Calculated properties

- Hf3Sb in P63/mmc, (0001) surface, 5.2 Å film: DFT (LDA) density of states within about 0.2 eV of the Fermi level 1.138 states/eV per atom